According to HISS, MnZn3Se4 (P-42m) has a mean electron effective mass of 0.17 electron masses.
At the PBEsol level, Ta$_{2}$WTi$_{2}$C$_{5}$ (P3m1) shows a calculated band gap of 0.00 eV.